Computed values

| formula | system | method | remark | BE(O 1s) relative to E_vac of the surface prior to adsorption (single-line experimental calibration) [eV] | oxygen 1s core-electron binding energy shift (ΔCEBE) from the same level in the substrate [eV] | O 1s XPS shift due to initial-state effects, measured from the substrate's own peak [eV] | final-state component of the O 1s CLS (referenced to the substrate line) [eV] |
|---|---|---|---|---|---|---|---|
| hydroxylated monoclinic HfO2(001) surface (7.6 bridging OH/nm²) | surface O atom (bonded to 2 Hf, and to O of the adsorbate; accepting an H bond from O; 0.2 Å below the adsorbate-free surface's top heavy atom) beside adsorbed atomic O, coverage 0.95 per nm² | r2SCAN ΔSCF on r2SCAN+rVV10 geometries | its lab check passed, but had no case like this | 537.32 | 2.02 | 1.60 | 0.42 |